Compound, Method, Remark, Calculated gap with tail states [eV]
Al19.2Si14.6La4.6O55.5N6.2 glass, HSE06, a learned potential made the glass, 4.88
Si27.4Y5.8Ti2.9O53N10.9 glass, HSE06, a learned potential made the glass, 3.44
amorphous Si95La5 oxynitride with 16% N, HSE06, a learned potential made the glass, 4.96
Si-Al-La-O glass (cation ratio Si:Al:La = 41:33:26), HSE06, a learned potential made the glass, 5.51
Si28.3Sc10.5O39.2N22 glass, HSE06, a learned potential made the glass, 4.48
Al-Si-Ti-O glass (cation ratio Al:Si:Ti = 61:34:5), HSE06, a learned potential made the glass, 4.69
Si24.2La13.6O49.2N13.1 glass, HSE06, a learned potential made the glass, 4.53
Si31.6Mg3.5O61N3.9 glass, HSE06, a learned potential made the glass, 5.25
amorphous Si74La26 oxide, r²SCAN, a learned potential made the glass, 4.50
amorphous Si85Ti9Al6 oxide, HSE06, a learned potential made the glass, 5.08
Si-Sr-Y-O glass (cation ratio Si:Sr:Y = 52:30:18), HSE06, a learned potential made the glass, 5.60
amorphous Mg50Al30Si10Ta10 oxide, HSE06, a learned potential made the glass, 4.97
Al-La-Si-O glass (cation ratio Al:La:Si = 50:36:14), HSE06, a learned potential made the glass, 5.52
amorphous Mg50Al28Ta13Si9 oxide, HSE06, a learned potential made the glass, 5.12
Si-Y-Al-O glass (cation ratio Si:Y:Al = 43:37:20), HSE06, a learned potential made the glass, 5.67
Si20.8Al12Y7.2O39.6N20.4 glass, HSE06, a learned potential made the glass, 4.30
Si-Sr-Al-O glass (cation ratio Si:Sr:Al = 46:31:23), r²SCAN, a learned potential made the glass, 4.13
Al-Si-O glass (cation ratio Al:Si = 61:39), HSE06, a learned potential made the glass, 5.64
amorphous Al57Si43 oxide, HSE06, a learned potential made the glass, 5.64
Mg-Al-Si-O glass (cation ratio Mg:Al:Si = 64:20:16), r²SCAN, a learned potential made the glass, 3.84
Al-La-Si-Ti-O glass (cation ratio Al:La:Si:Ti = 50:24:18:8), HSE06, a learned potential made the glass, 4.91
non-crystalline SiO1.455N0.364, HSE06, a learned potential made the glass, 4.84
Si28.7Sc6.7O58.8N5.8 glass, HSE06, a learned potential made the glass, 5.01
Al-Y-Si-O glass (cation ratio Al:Y:Si = 70:17:13), HSE06, a learned potential made the glass, 5.44